{"compound": "(100) tetragonal ordered In0.8Ga0.2Bi surface", "space_group": "I-4m2", "system": "thickness t = 9.6 Å", "method": "WC", "remark": "doubtful: it includes the strain energy of another functional's geometry", "E_surf [J m-2]": 0.35}
{"compound": "(001) tetragonal TiAu2 surface", "space_group": "I4/mmm", "system": "thickness t = 12.7 Å", "method": "GGA-PBE", "remark": "doubtful", "E_surf [J m-2]": 1.73}